DFT results

compound  case  method  remark  estimated outward kinetic energy of the ejected C atom after a recoil of 17.77 eV [eV]  estimated outward kinetic energy of the ejected C atom after a recoil of 18.3 eV [eV]  estimated outward kinetic energy of the ejected C atom after a recoil of 21.05 eV [eV]
bare 4H-SiC(11-20)  recoil ejection of C from the surface, kick along the outward normal to the C atom, which has 4 C-Si bonds to the surface and lies 1.56 Å below the highest atom, 1.07 nm² cell at 0 K  r2SCAN molecular dynamics  not checked against measurements  0.58  1.19  4.60